Relaxed structures from a DFT study of an adlayer of CH3O on Al-terminated D023-ZrAl3(110)

They can include metastable forms and reference structures, such as a clean host or a free molecule. Learned potentials proposed many of the starting structures, and made any amorphous part.

A slab (Al66C12H36O12Zr18), relaxed in rev-vdW-DF2 with the first 48 atoms held:
144
Lattice="12.1265 0 0 -0.2084 12.1247 0 0 0 27.5" pbc="T T F"
Al 6.063 0 6
Al 0.993 1.01 6
Al 8.05 2.021 6
Al 2.979 3.031 6
Al 10.036 4.042 6
Al 4.966 5.052 6
Al -0.104 6.062 6
Al 6.952 7.073 6
Al 1.882 8.083 6
Al 8.938 9.094 6
Al 3.869 10.104 6
Al 10.925 11.114 6
Al 3.529 0.505 7.417
Zr 10.662 1.439 7.417
Zr 5.437 2.602 7.417
Al 0.444 3.537 7.417
Al 7.502 4.546 7.417
Zr 2.508 5.481 7.417
Zr 9.41 6.644 7.417
Al 4.416 7.579 7.417
Al 11.474 8.588 7.417
Zr 6.481 9.523 7.417
Zr 1.256 10.685 7.417
Al 8.389 11.62 7.417
Al 6.063 0 8.834
Al 0.993 1.01 8.834
Al 8.05 2.021 8.834
Al 2.979 3.031 8.834
Al 10.036 4.042 8.834
Al 4.966 5.052 8.834
Al -0.104 6.062 8.834
Al 6.952 7.073 8.834
Al 1.882 8.083 8.834
Al 8.938 9.094 8.834
Al 3.869 10.104 8.834
Al 10.925 11.114 8.834
Zr 3.451 0.581 10.25
Al 10.584 1.516 10.25
Al 5.515 2.525 10.25
Zr 0.522 3.46 10.25
Zr 7.423 4.623 10.25
Al 2.43 5.558 10.25
Al 9.488 6.567 10.25
Zr 4.495 7.502 10.25
Zr 11.396 8.665 10.25
Al 6.403 9.599 10.25
Al 1.334 10.608 10.25
Zr 8.467 11.543 10.25
Al 8.027 1.983 11.645
Al 10 4.026 11.634
Al -0.103 6.078 11.619
Al 3.855 10.096 11.636
Al 0.996 1.049 11.679
Al 2.993 3.022 11.679
Al 5.005 5.047 11.74
Al 6.969 7.061 11.671
Al 8.965 9.102 11.684
Al 10.914 11.128 11.664
Al 5.846 12.104 11.661
Al 1.849 8.109 11.827
Zr 10.683 1.417 12.991
Zr 5.42 2.589 13.015
Zr 2.559 5.456 13.036
Zr 9.418 6.673 13.036
Zr 6.531 9.461 12.989
Zr 1.202 10.772 12.998
Al 7.522 4.549 13.195
Al 4.51 7.527 13.191
Al 8.445 11.567 13.244
Al 0.47 3.505 13.266
Al 11.42 8.68 13.29
Al 3.438 0.6 13.358
Al 10.076 4.096 14.344
Al 12.004 6.086 14.322
Al 3.813 10.014 14.331
Al 5.872 12.105 14.41
Al 8.127 2.068 14.46
Al 0.928 0.996 14.716
Al 3.019 3.119 14.671
Al 6.971 7.111 14.674
Al 8.882 9.05 14.714
Al 11.007 11.166 14.712
Al 2.263 7.253 15.194
Al 4.285 5.447 15.3
O 2.714 9.047 15.576
O 4.825 11.015 15.618
O 7.091 0.975 15.7
O 9.079 3.161 15.746
O 1.838 2.218 15.866
O 6 5.989 15.852
O 0.572 6.924 15.916
O 9.865 10.19 15.887
O 12.084 0.093 16.13
O 7.963 8.06 16.084
O 4.139 3.774 16.153
H 0.039 3.179 16.312
H 6.587 4.062 16.358
H 0.934 9.78 16.368
H 7.866 5.274 16.462
H 5.702 9.334 16.515
H 9.052 12.005 16.547
O 3.338 6.489 16.564
C 2.009 9.775 16.601
H 2.363 10.817 16.612
C 1.053 3.075 16.725
C 6.799 5.096 16.655
H 10.381 1.928 16.823
H 1.499 4.081 16.767
C 5.332 10.338 16.783
H 11.321 8.183 16.859
C 9.125 10.952 16.864
C 6.593 1.314 16.997
C 9.67 2.756 16.984
H 8.108 10.547 16.95
H 5.517 1.089 17.062
C 11.944 7.298 17.074
H 6.738 2.382 17.197
H 6.16 10.909 17.219
H 10.207 3.611 17.431
H 11.283 6.462 17.357
C 8.293 7.76 17.442
C 4.029 3.474 17.55
H 8.925 6.857 17.504
H 4.529 10.261 17.534
C -0.008 12.079 17.529
H 2.185 9.312 17.586
H 3.648 2.45 17.673
H 8.89 2.431 17.69
H 1.008 2.643 17.737
H 6.576 5.251 17.724
H 4.288 7.986 17.673
H 1.237 0.243 17.768
H 7.131 0.739 17.772
C 3.805 7.007 17.809
H 9.631 10.887 17.84
H -0.166 11.036 17.85
H 0.497 7.516 17.913
H 8.846 8.597 17.894
H 5.012 3.551 18.039
H 3.335 4.173 18.044
H 7.37 7.591 18.022
H 11.643 0.6 18.11
H 4.539 6.319 18.256
H 2.96 7.114 18.512

A slab (Al66C12H36O12Zr18), relaxed in rev-vdW-DF2 with the first 48 atoms held:
144
Lattice="12.1265 0 0 -0.2084 12.1247 0 0 0 27.5" pbc="T T F"
Al 6.063 0 6
Al 0.993 1.01 6
Al 8.05 2.021 6
Al 2.979 3.031 6
Al 10.036 4.042 6
Al 4.966 5.052 6
Al -0.104 6.062 6
Al 6.952 7.073 6
Al 1.882 8.083 6
Al 8.938 9.094 6
Al 3.869 10.104 6
Al 10.925 11.114 6
Al 3.529 0.505 7.417
Zr 10.662 1.439 7.417
Zr 5.437 2.602 7.417
Al 0.444 3.537 7.417
Al 7.502 4.546 7.417
Zr 2.508 5.481 7.417
Zr 9.41 6.644 7.417
Al 4.416 7.579 7.417
Al 11.474 8.588 7.417
Zr 6.481 9.523 7.417
Zr 1.256 10.685 7.417
Al 8.389 11.62 7.417
Al 6.063 0 8.834
Al 0.993 1.01 8.834
Al 8.05 2.021 8.834
Al 2.979 3.031 8.834
Al 10.036 4.042 8.834
Al 4.966 5.052 8.834
Al -0.104 6.062 8.834
Al 6.952 7.073 8.834
Al 1.882 8.083 8.834
Al 8.938 9.094 8.834
Al 3.869 10.104 8.834
Al 10.925 11.114 8.834
Zr 3.451 0.581 10.25
Al 10.584 1.516 10.25
Al 5.515 2.525 10.25
Zr 0.522 3.46 10.25
Zr 7.423 4.623 10.25
Al 2.43 5.558 10.25
Al 9.488 6.567 10.25
Zr 4.495 7.502 10.25
Zr 11.396 8.665 10.25
Al 6.403 9.599 10.25
Al 1.334 10.608 10.25
Zr 8.467 11.543 10.25
Al 8.037 1.991 11.638
Al 10.016 4.049 11.63
Al 12.013 6.058 11.649
Al 3.848 10.098 11.63
Al 1 1.046 11.678
Al 2.988 3.034 11.678
Al 5.012 5.059 11.748
Al 6.979 7.065 11.671
Al 8.972 9.096 11.701
Al 10.918 11.117 11.662
Al 5.839 12.104 11.655
Al 1.841 8.102 11.813
Zr 10.685 1.405 12.982
Zr 5.407 2.597 13.01
Zr 6.501 9.498 12.985
Zr 1.205 10.774 13.009
Zr 2.566 5.474 13.065
Zr 9.446 6.629 13.072
Al 0.486 3.51 13.201
Al 7.508 4.537 13.203
Al 4.515 7.548 13.16
Al 8.444 11.563 13.23
Al 11.418 8.694 13.275
Al 3.431 0.611 13.37
Al 10.017 3.825 14.336
Al 3.917 10.088 14.326
Al 8.033 2.012 14.441
Al 0.08 6.271 14.379
Al 5.882 12.12 14.41
Al 6.988 7.074 14.483
Al 8.867 9.03 14.538
Al 0.881 0.986 14.719
Al 3.02 3.139 14.701
Al 10.928 11.146 14.727
O 10.657 5.419 15.159
Al 2.415 7.366 15.189
Al 4.324 5.465 15.324
O 2.791 9.17 15.551
O 4.834 11.109 15.668
O 7.096 0.938 15.751
O 8.978 3.092 15.796
O 6.028 6.087 15.819
O 1.786 2.235 15.857
O 9.825 10.049 15.863
O 0.745 7.161 16
O 12.059 0.049 16.14
O 4.094 3.829 16.223
H -0.031 3.162 16.294
H 2.257 11.029 16.302
H 0.973 9.787 16.352
C 10.157 5.771 16.47
H 10.101 6.864 16.548
H 5.928 9.556 16.55
C 2.047 9.967 16.494
H 10.289 1.654 16.573
H 9.158 5.348 16.579
O 3.45 6.607 16.588
H 8.39 11.422 16.554
H 5.298 1.317 16.749
H 6.467 2.663 16.748
C 0.985 3.079 16.71
H 7.283 4.67 16.702
C 6.367 1.57 16.817
H 1.419 4.092 16.753
C 5.39 10.48 16.833
C 9.583 2.427 16.919
C 9.042 10.617 16.933
C 6.704 5.568 16.973
H 10.822 5.354 17.242
H 6.099 11.161 17.322
H 7.38 6.341 17.374
C 0.504 7.285 17.405
H 8.415 9.824 17.375
H 8.803 1.953 17.532
H 10.117 3.162 17.543
H 5.018 7.654 17.493
H 2.346 9.719 17.527
H 4.58 10.239 17.539
C -0.026 12.054 17.54
C 3.941 3.544 17.618
H 11.698 7.843 17.587
H 0.941 2.649 17.723
H 3.464 2.56 17.738
C 4.032 7.231 17.734
H 9.71 11.015 17.71
H 1.214 0.245 17.772
H 6.759 1.224 17.789
H 5.976 5.312 17.756
H 0.438 6.293 17.882
H 1.327 7.828 17.885
H -0.157 11.011 17.873
H 11.613 0.567 18.117
H 4.92 3.518 18.121
H 3.31 4.308 18.103
H 3.388 8.044 18.1
H 4.143 6.494 18.547

A slab (Al66C12H36O12Zr18), relaxed in rev-vdW-DF2 with the first 48 atoms held:
144
Lattice="12.1265 0 0 -0.2084 12.1247 0 0 0 27.5" pbc="T T F"
Al 6.063 0 6
Al 0.993 1.01 6
Al 8.05 2.021 6
Al 2.979 3.031 6
Al 10.036 4.042 6
Al 4.966 5.052 6
Al -0.104 6.062 6
Al 6.952 7.073 6
Al 1.882 8.083 6
Al 8.938 9.094 6
Al 3.869 10.104 6
Al 10.925 11.114 6
Al 3.529 0.505 7.417
Zr 10.662 1.439 7.417
Zr 5.437 2.602 7.417
Al 0.444 3.537 7.417
Al 7.502 4.546 7.417
Zr 2.508 5.481 7.417
Zr 9.41 6.644 7.417
Al 4.416 7.579 7.417
Al 11.474 8.588 7.417
Zr 6.481 9.523 7.417
Zr 1.256 10.685 7.417
Al 8.389 11.62 7.417
Al 6.063 0 8.834
Al 0.993 1.01 8.834
Al 8.05 2.021 8.834
Al 2.979 3.031 8.834
Al 10.036 4.042 8.834
Al 4.966 5.052 8.834
Al -0.104 6.062 8.834
Al 6.952 7.073 8.834
Al 1.882 8.083 8.834
Al 8.938 9.094 8.834
Al 3.869 10.104 8.834
Al 10.925 11.114 8.834
Zr 3.451 0.581 10.25
Al 10.584 1.516 10.25
Al 5.515 2.525 10.25
Zr 0.522 3.46 10.25
Zr 7.423 4.623 10.25
Al 2.43 5.558 10.25
Al 9.488 6.567 10.25
Zr 4.495 7.502 10.25
Zr 11.396 8.665 10.25
Al 6.403 9.599 10.25
Al 1.334 10.608 10.25
Zr 8.467 11.543 10.25
Al 8.021 1.995 11.636
Al 10.004 4.041 11.625
Al 12.016 6.071 11.613
Al 3.844 10.103 11.641
Al 0.995 1.049 11.678
Al 2.988 3.025 11.673
Al 5.005 5.057 11.739
Al 6.981 7.054 11.695
Al 8.976 9.092 11.714
Al 10.912 11.126 11.668
Al 5.839 12.116 11.652
Al 1.837 8.113 11.815
Zr 10.677 1.428 12.985
Zr 5.404 2.601 13.005
Zr 2.56 5.453 13.042
Zr 6.493 9.485 12.999
Zr 1.206 10.781 12.997
Zr 9.444 6.65 13.12
Al 4.436 7.569 13.148
Al 7.508 4.546 13.196
Al 8.41 11.636 13.182
Al 3.436 0.606 13.348
Al 0.474 3.511 13.259
Al 11.448 8.683 13.282
Al 10.099 4.037 14.348
Al -0.054 6.092 14.345
Al 6.07 0 14.406
Al 8.125 2.093 14.449
Al 3.815 10.05 14.371
Al 6.881 7.147 14.546
Al 8.778 9.206 14.545
Al 0.903 0.965 14.716
Al 3.03 3.109 14.685
Al 10.954 11.16 14.716
Al 2.312 7.26 15.198
Al 4.307 5.423 15.303
O 8.651 7.477 15.392
O 2.725 9.055 15.603
O 7.097 1.002 15.688
O 4.801 11.094 15.655
O 9.04 3.193 15.788
O 6.016 6.056 15.813
O 1.816 2.194 15.852
O 9.792 10.127 15.853
O 0.651 6.909 16.012
O 12.047 0.064 16.14
O 4.11 3.783 16.215
H 0.012 3.157 16.272
H 0.882 9.638 16.383
H 7.602 4.892 16.528
H 10.396 7.644 16.48
O 3.394 6.504 16.575
C 9.41 7.175 16.58
H 5.891 9.575 16.592
C 1.956 9.756 16.601
H 2.207 10.825 16.56
H 8.509 11.628 16.578
H 10.311 1.8 16.701
C 1.017 3.04 16.706
H 9.527 6.086 16.679
H 5.35 1.345 16.78
C 6.42 1.6 16.806
H 6.518 2.693 16.761
H 1.472 4.038 16.772
C 5.337 10.498 16.846
C 6.75 5.477 16.91
C 9.043 10.731 16.933
C 9.633 2.632 16.964
H 8.308 10.003 17.311
H 6.027 11.198 17.336
C 0.422 6.58 17.384
H 10.206 3.41 17.498
H 6.093 4.813 17.482
H 11.73 5.847 17.462
H 8.892 7.585 17.465
H 4.742 7.843 17.453
H 4.514 10.263 17.539
C -0.03 12.055 17.537
H 8.847 2.257 17.638
C 3.926 3.49 17.604
H 7.101 6.277 17.58
H 2.184 9.36 17.605
H 6.86 1.227 17.747
H 3.431 2.514 17.708
H 0.946 2.596 17.712
C 3.966 7.114 17.734
H 9.728 10.998 17.749
H 1.211 0.243 17.766
H 1.328 6.142 17.832
H -0.158 11.009 17.861
H 0.142 7.485 17.955
H 11.614 0.563 18.124
H 4.893 3.44 18.131
H 3.303 4.261 18.088
H 3.185 7.628 18.316
H 4.421 6.346 18.379

A slab (Al66C16H48O16Zr18), relaxed in rev-vdW-DF2 with the first 48 atoms held:
164
Lattice="12.1265 0 0 -0.2084 12.1247 0 0 0 27.5" pbc="T T F"
Al 6.063 0 6
Al 0.993 1.01 6
Al 8.05 2.021 6
Al 2.979 3.031 6
Al 10.036 4.042 6
Al 4.966 5.052 6
Al -0.104 6.062 6
Al 6.952 7.073 6
Al 1.882 8.083 6
Al 8.938 9.094 6
Al 3.869 10.104 6
Al 10.925 11.114 6
Al 3.529 0.505 7.417
Zr 10.662 1.439 7.417
Zr 5.437 2.602 7.417
Al 0.444 3.537 7.417
Al 7.502 4.546 7.417
Zr 2.508 5.481 7.417
Zr 9.41 6.644 7.417
Al 4.416 7.579 7.417
Al 11.474 8.588 7.417
Zr 6.481 9.523 7.417
Zr 1.256 10.685 7.417
Al 8.389 11.62 7.417
Al 6.063 0 8.834
Al 0.993 1.01 8.834
Al 8.05 2.021 8.834
Al 2.979 3.031 8.834
Al 10.036 4.042 8.834
Al 4.966 5.052 8.834
Al -0.104 6.062 8.834
Al 6.952 7.073 8.834
Al 1.882 8.083 8.834
Al 8.938 9.094 8.834
Al 3.869 10.104 8.834
Al 10.925 11.114 8.834
Zr 3.451 0.581 10.25
Al 10.584 1.516 10.25
Al 5.515 2.525 10.25
Zr 0.522 3.46 10.25
Zr 7.423 4.623 10.25
Al 2.43 5.558 10.25
Al 9.488 6.567 10.25
Zr 4.495 7.502 10.25
Zr 11.396 8.665 10.25
Al 6.403 9.599 10.25
Al 1.334 10.608 10.25
Zr 8.467 11.543 10.25
Al 12.007 6.025 11.628
Al 1.831 8.059 11.625
Al 3.867 10.115 11.643
Al 6.07 0.014 11.654
Al 8.049 2.012 11.664
Al 3.018 3.043 11.697
Al 9.989 4.02 11.655
Al 6.972 7.101 11.666
Al 10.945 11.146 11.666
Al 1.032 1.037 11.802
Al 4.987 5.074 11.785
Al 8.982 9.116 11.78
Zr 6.487 9.573 12.969
Zr 1.248 10.646 13.015
Al 3.569 0.396 13.144
Zr 10.673 1.42 13.077
Zr 5.448 2.562 13.085
Zr 2.505 5.476 13.077
Zr 9.379 6.631 13.091
Al 4.302 7.735 13.125
Al 11.488 8.545 13.117
Al 0.388 3.606 13.166
Al 8.446 11.595 13.166
Al 7.394 4.616 13.308
Al 2.874 2.967 14.435
Al 6.804 7.24 14.374
Al 8.06 2.019 14.49
Al 10.044 4.086 14.548
Al 11.957 6.075 14.477
Al 1.846 8.098 14.471
Al 10.909 10.967 14.474
Al 5.935 11.951 14.519
Al 3.749 10.052 14.604
O 3.379 4.852 15.219
Al 1.355 0.145 15.34
O 11.574 0.584 15.257
O 4.594 2.779 15.262
O 8.466 7.559 15.316
Al 5.3 4.606 15.4
Al 8.07 9.484 15.394
O 5.747 6.431 15.633
O 1.959 1.935 15.67
O 0.614 7.299 15.697
O 7.196 0.861 15.755
O 8.892 3.179 15.777
O 9.771 10.298 15.829
O 4.802 11.063 15.798
O 11.18 4.964 15.924
O 2.921 8.842 15.893
H 10.908 8.179 16.085
H 4.2 0.996 16.193
H 9.831 0.857 16.289
H 0.742 3.468 16.308
H 3.023 6.548 16.322
C 10.884 1.121 16.394
H 10.975 2.211 16.387
H 1.722 5.346 16.356
C 2.804 5.479 16.373
C 4.594 1.98 16.453
H 8.043 5.913 16.516
H 9.75 6.418 16.455
C 8.724 6.776 16.501
C 11.911 8.111 16.53
H 0.201 9.125 16.588
C 1.385 2.696 16.746
H 5.487 8.188 16.69
H 5.611 1.917 16.829
C 5.561 7.111 16.891
O 7.433 9.494 17.048
O 1.198 11.681 17.027
C 7.52 0.462 17.101
O 5.732 4.312 17.079
H 3.965 2.444 17.224
C 8.626 3.35 17.172
C 10.147 10.355 17.226
C 4.585 11.089 17.219
H 7.194 11.503 17.189
H 11.295 0.702 17.324
C 11.387 4.934 17.339
H 3.224 5.048 17.299
C 2.658 8.757 17.301
H 11.188 10.698 17.312
H 8.546 0.735 17.359
H 0.799 2.047 17.398
H 7.589 3.076 17.383
H 2.174 3.163 17.356
H 4.655 6.754 17.384
H 8.564 7.391 17.396
H 3.51 11.057 17.415
H 8.763 4.396 17.469
H 11.85 7.681 17.545
H 2.116 7.827 17.519
H 0.254 5.335 17.593
H 6.411 6.92 17.557
H 2.039 9.607 17.62
H 11.314 3.909 17.732
H 10.057 9.362 17.685
H 5.089 10.231 17.681
H 4.987 12.005 17.659
H 6.866 0.977 17.826
H 9.313 2.728 17.774
H 9.486 11.044 17.767
H 10.638 5.547 17.87
H 3.597 8.746 17.871
C 1.465 12.1 18.334
H 2.477 0.736 18.395
C 7.429 9.395 18.43
C 5.61 4.293 18.452
H 0.777 0.406 18.831
H 5.337 3.284 18.838
H 4.837 4.997 18.83
H 8.303 8.847 18.841
H 6.524 8.865 18.793
H 6.563 4.576 18.949
H 7.428 10.393 18.921
H 1.786 11.244 18.962

A slab (Al66C16H48O16Zr18), relaxed in rev-vdW-DF2 with the first 48 atoms held:
164
Lattice="12.1265 0 0 -0.2084 12.1247 0 0 0 27.5" pbc="T T F"
Al 6.063 0 6
Al 0.993 1.01 6
Al 8.05 2.021 6
Al 2.979 3.031 6
Al 10.036 4.042 6
Al 4.966 5.052 6
Al -0.104 6.062 6
Al 6.952 7.073 6
Al 1.882 8.083 6
Al 8.938 9.094 6
Al 3.869 10.104 6
Al 10.925 11.114 6
Al 3.529 0.505 7.417
Zr 10.662 1.439 7.417
Zr 5.437 2.602 7.417
Al 0.444 3.537 7.417
Al 7.502 4.546 7.417
Zr 2.508 5.481 7.417
Zr 9.41 6.644 7.417
Al 4.416 7.579 7.417
Al 11.474 8.588 7.417
Zr 6.481 9.523 7.417
Zr 1.256 10.685 7.417
Al 8.389 11.62 7.417
Al 6.063 0 8.834
Al 0.993 1.01 8.834
Al 8.05 2.021 8.834
Al 2.979 3.031 8.834
Al 10.036 4.042 8.834
Al 4.966 5.052 8.834
Al -0.104 6.062 8.834
Al 6.952 7.073 8.834
Al 1.882 8.083 8.834
Al 8.938 9.094 8.834
Al 3.869 10.104 8.834
Al 10.925 11.114 8.834
Zr 3.451 0.581 10.25
Al 10.584 1.516 10.25
Al 5.515 2.525 10.25
Zr 0.522 3.46 10.25
Zr 7.423 4.623 10.25
Al 2.43 5.558 10.25
Al 9.488 6.567 10.25
Zr 4.495 7.502 10.25
Zr 11.396 8.665 10.25
Al 6.403 9.599 10.25
Al 1.334 10.608 10.25
Zr 8.467 11.543 10.25
Al 12.006 6.027 11.635
Al 1.832 8.07 11.641
Al 3.861 10.073 11.62
Al 6.063 0.005 11.721
Al 8.032 2.024 11.662
Al 2.983 3.049 11.672
Al 10.014 4.04 11.67
Al 6.981 7.097 11.666
Al 10.927 11.118 11.695
Al 1.01 1.025 11.769
Al 4.988 5.096 11.788
Al 8.961 9.107 11.784
Zr 10.635 1.435 12.997
Zr 5.399 2.588 13.029
Al 3.553 0.446 13.119
Zr 2.512 5.439 13.081
Zr 9.397 6.62 13.065
Al 4.346 7.653 13.143
Zr 6.466 9.551 13.101
Zr 1.234 10.689 13.082
Al 0.479 3.479 13.172
Al 7.453 4.566 13.158
Al 11.457 8.617 13.173
Al 8.352 11.64 13.209
Al -0.094 6.04 14.426
Al 6.859 7.075 14.38
Al 3.673 10.034 14.412
Al 7.923 2.029 14.461
Al 2.958 2.888 14.529
Al 10.071 3.947 14.492
Al 1.864 8.015 14.506
Al 10.83 11.165 14.521
O 5.114 10.9 15.238
Al 5.433 0.759 15.276
O 3.433 4.601 15.306
O 8.589 7.372 15.275
O 0.45 11.702 15.274
Al 0.095 1.436 15.374
Al 5.372 4.241 15.375
Al 8.285 9.291 15.389
O 6.023 6.011 15.649
O 8.885 3.125 15.698
O 11.118 4.954 15.714
O 7.225 0.944 15.81
O 1.795 2.206 15.831
O 0.677 7.179 15.756
O 9.962 10.164 15.848
O 2.932 8.865 15.899
H 4.647 7.471 16.135
H 8.602 5.526 16.173
H 11.041 8.176 16.178
H 2.269 11.706 16.288
H 1.707 4.814 16.412
H 2.777 6.23 16.406
H 1.293 10.211 16.42
C 1.252 11.296 16.403
C 2.747 5.141 16.456
C 8.775 6.565 16.462
H 9.136 0.652 16.566
C 5.374 6.829 16.646
H 5.478 9.369 16.59
C 5.24 10.432 16.612
H 7.858 11.35 16.61
C 8.106 0.31 16.748
C 11.968 7.874 16.682
O 4.527 0.849 16.791
H 9.793 6.689 16.833
O 11.468 1.391 16.98
C 8.631 3.188 17.112
O 5.441 3.752 17.076
C 11.43 4.648 17.081
H 0.341 8.774 17.052
O 7.77 9.136 17.069
H 6.052 10.963 17.107
C 2.16 2.304 17.233
H 11.579 3.566 17.191
H 8.063 6.873 17.237
H 6.123 7.45 17.157
C 10.273 10.329 17.249
H 4.314 10.643 17.154
H 3.175 2.705 17.309
H 7.64 2.769 17.306
C 2.896 8.67 17.319
H 0.813 11.681 17.335
H 3.224 4.781 17.379
H 0.208 5.187 17.392
H 4.867 6.198 17.38
H 11.302 10.677 17.359
H 8.631 4.226 17.466
H 11.743 7.232 17.549
H 9.405 2.625 17.648
H 2.268 7.801 17.562
H 2.156 1.313 17.697
H 10.605 4.963 17.739
H 3.898 8.495 17.733
H 9.611 11.067 17.714
H 7.807 0.556 17.78
H 1.448 2.958 17.753
H 10.151 9.374 17.774
H 2.481 9.555 17.835
C 4.953 0.995 18.11
H 5.963 1.431 18.189
C 5.824 4.239 18.325
H 6.583 5.044 18.271
C 11.489 1.304 18.37
C 7.554 9.319 18.421
H 4.963 0.022 18.65
H 10.542 0.873 18.75
H 4.28 1.667 18.678
H 6.503 9.087 18.702
H 0.185 0.67 18.763
H 7.747 10.359 18.759
H 11.603 2.297 18.855
H 6.254 3.432 18.95
H 4.958 4.644 18.894
H 8.201 8.655 19.033

A slab (Al66C16H48O16Zr18), relaxed in rev-vdW-DF2 with the first 48 atoms held:
164
Lattice="12.1265 0 0 -0.2084 12.1247 0 0 0 27.5" pbc="T T F"
Al 6.063 0 6
Al 0.993 1.01 6
Al 8.05 2.021 6
Al 2.979 3.031 6
Al 10.036 4.042 6
Al 4.966 5.052 6
Al -0.104 6.062 6
Al 6.952 7.073 6
Al 1.882 8.083 6
Al 8.938 9.094 6
Al 3.869 10.104 6
Al 10.925 11.114 6
Al 3.529 0.505 7.417
Zr 10.662 1.439 7.417
Zr 5.437 2.602 7.417
Al 0.444 3.537 7.417
Al 7.502 4.546 7.417
Zr 2.508 5.481 7.417
Zr 9.41 6.644 7.417
Al 4.416 7.579 7.417
Al 11.474 8.588 7.417
Zr 6.481 9.523 7.417
Zr 1.256 10.685 7.417
Al 8.389 11.62 7.417
Al 6.063 0 8.834
Al 0.993 1.01 8.834
Al 8.05 2.021 8.834
Al 2.979 3.031 8.834
Al 10.036 4.042 8.834
Al 4.966 5.052 8.834
Al -0.104 6.062 8.834
Al 6.952 7.073 8.834
Al 1.882 8.083 8.834
Al 8.938 9.094 8.834
Al 3.869 10.104 8.834
Al 10.925 11.114 8.834
Zr 3.451 0.581 10.25
Al 10.584 1.516 10.25
Al 5.515 2.525 10.25
Zr 0.522 3.46 10.25
Zr 7.423 4.623 10.25
Al 2.43 5.558 10.25
Al 9.488 6.567 10.25
Zr 4.495 7.502 10.25
Zr 11.396 8.665 10.25
Al 6.403 9.599 10.25
Al 1.334 10.608 10.25
Zr 8.467 11.543 10.25
Al 10.016 4.024 11.562
Al -0.096 6.048 11.645
Al 6.984 7.097 11.648
Al 3.854 10.087 11.643
Al 8.038 1.956 11.652
Al 2.997 3.035 11.665
Al 1.874 8.078 11.712
Al 10.951 11.15 11.689
Al 5.797 12.083 11.692
Al 1.012 1.053 11.809
Al 5.037 5.062 11.762
Al 8.997 9.14 11.804
Zr 2.563 5.489 12.978
Zr 9.425 6.648 13.008
Zr 10.631 1.439 13.128
Zr 5.444 2.55 13.054
Al 4.493 7.563 13.11
Zr 6.494 9.5 13.089
Zr 1.283 10.679 13.104
Al 3.437 0.574 13.243
Al 0.418 3.656 13.157
Al 7.643 4.414 13.153
Al 11.568 8.503 13.173
Al 8.431 11.601 13.189
Al 10.122 4.073 14.318
Al 6.976 6.901 14.389
Al 4.022 10.263 14.378
Al 10.913 10.907 14.473
Al 8.205 2.141 14.61
Al 2.923 3.187 14.575
Al 11.855 6.132 14.623
O 6.457 1.313 14.9
Al 2.259 7.388 14.985
Al 6.444 11.545 15.145
O 2.585 9.235 15.161
O 11.382 0.541 15.315
Al 4.195 5.547 15.272
Al 1.187 0.427 15.358
O 7.229 8.515 15.424
Al 9.191 8.233 15.453
O 1.758 2.205 15.636
O 5.976 5.93 15.657
O 10.849 4.962 15.823
O 10.056 9.92 15.839
H 4.682 1.59 15.911
H 5.78 3.013 15.864
O 4.738 11.157 15.905
C 5.724 1.926 15.985
O 0.683 7.108 15.968
H 12.058 3.052 16.096
O 3.78 3.986 16.193
H 5.332 8.357 16.245
O 8.392 2.756 16.284
H 7.269 4.435 16.34
H 9.622 0.389 16.414
O 3.434 6.796 16.447
C 10.608 0.865 16.501
H 10.472 1.945 16.541
C 0.933 2.98 16.527
H 1.046 9.393 16.535
C 2.112 9.619 16.476
H 1.332 4.002 16.603
C 6.347 8.619 16.57
H 2.231 10.687 16.615
C 6.77 5.338 16.715
O 7.34 11.743 16.658
H 6.157 1.644 16.948
H 7.541 6.057 17.029
H 6.345 9.638 16.951
H 11.617 10.678 17.02
O 1.235 0.065 17.096
O 9.3 7.524 17.07
C 10.807 9.94 17.084
H 9.339 4.78 17.23
C 10.43 4.755 17.179
H 2.667 9.071 17.247
H 11.233 8.951 17.272
C 4.402 11.464 17.269
H 3.498 12.087 17.305
H 11.146 0.51 17.389
C 0.599 6.929 17.386
H 6.682 7.932 17.358
H 0.9 2.51 17.519
H 10.781 3.774 17.539
H 3.373 2.545 17.625
C 3.774 3.567 17.56
H 6.129 5.093 17.572
C 8.265 2.491 17.651
H 0.924 5.916 17.675
H 11.689 7.087 17.701
H 8.188 10.171 17.717
H 5.234 12.008 17.729
H 7.784 1.524 17.849
H 10.825 5.527 17.838
C 3.808 6.961 17.818
H 4.23 10.54 17.842
H 1.232 7.663 17.899
H 10.148 10.208 17.918
C 7.75 11.171 17.857
H 4.793 3.568 17.981
H 4.739 6.417 18.025
H 3.995 8.019 18.061
H 9.251 2.47 18.156
H 7.672 3.281 18.157
H 3.139 4.23 18.17
H 8.521 11.799 18.346
C 9.138 7.631 18.448
C 1.455 0.203 18.452
H 3.027 6.58 18.493
H 6.918 11.063 18.588
H 2.2 0.99 18.7
H 8.383 8.384 18.749
H 8.816 6.66 18.88
H 1.623 11.382 18.902
H 0.521 0.464 18.996
H 10.082 7.911 18.964
